First-principles data

## gas-phase reaction CoEt(CO)4 → Co(CO)4 + Et
CCSD(T)//PBE0-D3(BJ) results
remark: a large T1 diagnostic
bond-breaking enthalpy at 298 K: 180.7 kJ/mol

## 0.25 ML O(fcc)/Ir(111)-(2×2), C atom (in C2F3O2; bonded to 3 F and C) of reacted CF3COOH (split into C2F3O2 (on Ir) and H (on O)), coverage 0.98 per nm²
RPBE ΔSCF on r2SCAN+rVV10 geometries results
remark: not checked against measurements; other products may be lower
EB(C 1s) + Φ(adsorbate-free surface) − EB(C 1s, C bonded to 3 F and C in CF3COOH gas): -1.67 eV